DFT results

Within r2SCAN, Ag4ZnIn [#12] is found to have an indium 5p occupation number per atom of 2.9 and an indium 5p band centre (filled states only, Fermi level at zero) of -3.32 eV. HfRu5Al4 [#123] was studied in r2SCAN, where its hafnium 5d occupation number per atom equals 2.8, its hafnium 5d band centre (filled states only, Fermi level at zero) equals -2.71 eV, its ruthenium 4d occupation number per atom equals 7.5, its ruthenium 4d band centre (filled states only, Fermi level at zero) equals -2.11 eV, its aluminum 3p occupation number per atom equals 2.0 and its aluminum 3p band centre (filled states only, Fermi level at zero) equals -3.56 eV. Within r2SCAN, Gd4Ni2Zn3 [#10] is found to have a zinc 3d occupation number per atom of 9.9 and a zinc 3d band centre (filled states only, Fermi level at zero) of -7.23 eV. Within r2SCAN+rVV10, C6H18Cl2N2O4 [#1] is found to have a carbon 2p occupation number per atom of 2.6, an occupied C 2p band center relative to the valence band maximum of -4.60 eV, a hydrogen 1s occupation number per atom of 0.5, an occupied H 1s band center relative to the valence band maximum of -5.35 eV, an oxygen 2p occupation number per atom of 4.8 and an occupied O 2p band center relative to the valence band maximum of -3.36 eV. Within r2SCAN, LaRe4GeSi [#38] is found to have a lanthanum 5d occupation number per atom of 2.2, a lanthanum 5d band centre (filled states only, Fermi level at zero) of -2.49 eV, a lanthanum 4f occupation number per atom of 0.2, a lanthanum 4f band centre (filled states only, Fermi level at zero) of -1.56 eV, a rhenium 5d occupation number per atom of 5.9 and a rhenium 5d band centre (filled states only, Fermi level at zero) of -2.90 eV. Rb4GeO4 [P21/c] was studied in r2SCAN, where its oxygen 2p occupation number per atom equals 5.2 and its occupied O 2p band center relative to the valence band maximum equals -1.11 eV. (NH4)2S2O5 [Pnma] was studied in r2SCAN+rVV10, where its oxygen 2p occupation number per atom equals 4.9 and its occupied O 2p band center relative to the valence band maximum equals -3.73 eV. Within r2SCAN, CoMo2S4 [#15] is found to have a cobalt 3d occupation number per atom of 7.6, an occupied Co 3d band center relative to the valence band maximum of -2.70 eV, a molybdenum 4d occupation number per atom of 5.2, an occupied Mo 4d band center relative to the valence band maximum of -3.23 eV, a sulfur 3p occupation number per atom of 4.5 and an occupied S 3p band center relative to the valence band maximum of -4.43 eV. Na2Er2B2TeO10 [#14] was studied in r2SCAN, where its tellurium 5p occupation number per atom equals 1.3, its occupied Te 5p band center relative to the valence band maximum equals -5.46 eV, its oxygen 2p occupation number per atom equals 5.0 and its occupied O 2p band center relative to the valence band maximum equals -2.30 eV. Ta5W [#12] was studied in r2SCAN, where its tantalum 5d occupation number per atom equals 4.0, its tantalum 5d band centre (filled states only, Fermi level at zero) equals -1.83 eV, its tungsten 5d occupation number per atom equals 5.0 and its tungsten 5d band centre (filled states only, Fermi level at zero) equals -2.02 eV. Within r2SCAN+rVV10, Pd3Se4 [#166] is found to have a palladium 4d occupation number per atom of 8.9, a palladium 4d band centre (filled states only, Fermi level at zero) of -3.45 eV, a selenium 4p occupation number per atom of 4.2 and a selenium 4p band centre (filled states only, Fermi level at zero) of -3.44 eV. Within r2SCAN+rVV10, CsCdAuS2 [Cmme] is found to have a sulfur 3p occupation number per atom of 5.1 and an occupied S 3p band center relative to the valence band maximum of -2.34 eV. CoGa2GeO6 [#15] was studied in r2SCAN+U, where its cobalt 3d occupation number per atom equals 7.2, its occupied Co 3d band center relative to the valence band maximum equals -2.49 eV, its gallium 4s occupation number per atom equals 0.5, its occupied Ga 4s band center relative to the valence band maximum equals -6.99 eV, its gallium 4p occupation number per atom equals 0.8 and its occupied Ga 4p band center relative to the valence band maximum equals -4.84 eV. La3Y4Te8 [#12] was studied in r2SCAN+rVV10, where its lanthanum 5d occupation number per atom equals 2.2, its lanthanum 4f occupation number per atom equals 0.2, its lanthanum 4f band centre (filled states only, Fermi level at zero) equals -2.27 eV, its yttrium 4d occupation number per atom equals 2.1, its tellurium 5s occupation number per atom equals 1.6 and its tellurium 5s band centre (filled states only, Fermi level at zero) equals -12.28 eV. Within r2SCAN, Na2SrIrO4 [#119] is found to have an iridium 5d occupation number per atom of 6.6, an occupied Ir 5d band center relative to the valence band maximum of -3.89 eV, an oxygen 2p occupation number per atom of 5.1 and an occupied O 2p band center relative to the valence band maximum of -3.14 eV. Within r2SCAN, ScCu5Al7 [#44] is found to have a scandium 3d occupation number per atom of 2.1, a scandium 3d band centre (filled states only, Fermi level at zero) of -1.98 eV, a copper 3d occupation number per atom of 9.7, a copper 3d band centre (filled states only, Fermi level at zero) of -4.11 eV, an aluminum 3p occupation number per atom of 2.5 and an aluminum 3p band centre (filled states only, Fermi level at zero) of -4.20 eV. Within r2SCAN, HfZrAuIn [#99] is found to have a hafnium 5d occupation number per atom of 3.1, a hafnium 5d band centre (filled states only, Fermi level at zero) of -2.19 eV, a zirconium 4d occupation number per atom of 3.1, a zirconium 4d band centre (filled states only, Fermi level at zero) of -1.81 eV, a gold 5d occupation number per atom of 9.5 and a gold 5d band centre (filled states only, Fermi level at zero) of -5.32 eV. Mg2SnVO6 [#1] was studied in r2SCAN+U, where its tin 5s occupation number per atom equals 0.6, its occupied Sn 5s band center relative to the valence band maximum equals -7.60 eV, its tin 5p occupation number per atom equals 0.9, its occupied Sn 5p band center relative to the valence band maximum equals -5.14 eV, its vanadium 3d occupation number per atom equals 2.9 and its occupied V 3d band center relative to the valence band maximum equals -3.43 eV. Within r2SCAN, La2CoPN [#11] is found to have a phosphorus 3p occupation number per atom of 3.8, a phosphorus 3p band centre (filled states only, Fermi level at zero) of -3.16 eV, a nitrogen 2p occupation number per atom of 4.0 and a nitrogen 2p band centre (filled states only, Fermi level at zero) of -3.46 eV. BaPd2Au [#166] was studied in r2SCAN, where its barium 5p occupation number per atom equals 6.0, its barium 5p band centre (filled states only, Fermi level at zero) equals -13.73 eV, its palladium 4d occupation number per atom equals 9.5, its palladium 4d band centre (filled states only, Fermi level at zero) equals -2.45 eV, its gold 5d occupation number per atom equals 9.7 and its gold 5d band centre (filled states only, Fermi level at zero) equals -4.28 eV. Within r2SCAN+rVV10, C4H12N4O7Zn [#2] is found to have a nitrogen 2p occupation number per atom of 3.0, an occupied N 2p band center relative to the valence band maximum of -6.03 eV, a hydrogen 1s occupation number per atom of 0.6 and an occupied H 1s band center relative to the valence band maximum of -5.16 eV. orthorhombic perovskite BaCeO3 [#62] was studied in r2SCAN, where its barium 5p occupation number per atom equals 5.9, its occupied Ba 5p band center relative to the valence band maximum equals -10.72 eV, its cerium 5d occupation number per atom equals 1.5, its occupied Ce 5d band center relative to the valence band maximum equals -2.18 eV, its cerium 4f occupation number per atom equals 0.9 and its occupied Ce 4f band center relative to the valence band maximum equals -0.91 eV. BaLa3In2 [#6] was studied in r2SCAN, where its barium 5p occupation number per atom equals 5.9, its barium 5p band centre (filled states only, Fermi level at zero) equals -14.17 eV, its lanthanum 5d occupation number per atom equals 2.2, its lanthanum 5d band centre (filled states only, Fermi level at zero) equals -1.23 eV, its lanthanum 4f occupation number per atom equals 0.1 and its lanthanum 4f band centre (filled states only, Fermi level at zero) equals -0.75 eV. PbPtNpO6 [#163] was studied in r2SCAN, where its neptunium 6d occupation number per atom equals 1.6, its occupied Np 6d band center relative to the valence band maximum equals -4.29 eV, its neptunium 5f occupation number per atom equals 3.6, its occupied Np 5f band center relative to the valence band maximum equals -1.66 eV, its oxygen 2p occupation number per atom equals 4.6 and its occupied O 2p band center relative to the valence band maximum equals -3.18 eV. DyRhSn [#189] was studied in r2SCAN, where its tin 5p occupation number per atom equals 2.7 and its tin 5p band centre (filled states only, Fermi level at zero) equals -2.80 eV. Within r2SCAN, Mg2Au4ZnGe [#166] is found to have a gold 5d occupation number per atom of 9.8, a gold 5d band centre (filled states only, Fermi level at zero) of -5.09 eV, a zinc 3d occupation number per atom of 10, a zinc 3d band centre (filled states only, Fermi level at zero) of -7.80 eV, a germanium 4s occupation number per atom of 1.8 and a germanium 4s band centre (filled states only, Fermi level at zero) of -8.31 eV. Sc4SnGeC [Cmcm] was studied in r2SCAN, where its scandium 3d occupation number per atom equals 1.7, its scandium 3d band centre (filled states only, Fermi level at zero) equals -2.39 eV, its tin 5s occupation number per atom equals 1.4, its tin 5s band centre (filled states only, Fermi level at zero) equals -7.73 eV, its tin 5p occupation number per atom equals 3.4 and its tin 5p band centre (filled states only, Fermi level at zero) equals -2.24 eV. Within r2SCAN, LiPbGaF6 [#149] is found to have a gallium 4p occupation number per atom of 0.6, an occupied Ga 4p band center relative to the valence band maximum of -4.09 eV, a fluorine 2p occupation number per atom of 5.6 and an occupied F 2p band center relative to the valence band maximum of -2.74 eV. Nb8V2Mo [C2/m] was studied in r2SCAN, where its niobium 4d occupation number per atom equals 4.3, its niobium 4d band centre (filled states only, Fermi level at zero) equals -1.81 eV, its vanadium 3d occupation number per atom equals 3.8, its vanadium 3d band centre (filled states only, Fermi level at zero) equals -1.37 eV, its molybdenum 4d occupation number per atom equals 5.3 and its molybdenum 4d band centre (filled states only, Fermi level at zero) equals -1.95 eV. Within r2SCAN+rVV10, La3PtBi [#63] is found to have a lanthanum 5d occupation number per atom of 2.1, a lanthanum 5d band centre (filled states only, Fermi level at zero) of -1.96 eV, a lanthanum 4f occupation number per atom of 0.2, a lanthanum 4f band centre (filled states only, Fermi level at zero) of -1.88 eV, a platinum 5d occupation number per atom of 8.8 and a platinum 5d band centre (filled states only, Fermi level at zero) of -3.80 eV. Within r2SCAN, Pd2CuBi [#225] is found to have a bismuth 6p occupation number per atom of 3.3 and a bismuth 6p band centre (filled states only, Fermi level at zero) of -4.19 eV. Within r2SCAN+rVV10, C22H40N2O4 [#2] is found to have a nitrogen 2p occupation number per atom of 3.6 and an occupied N 2p band center relative to the valence band maximum of -4.12 eV.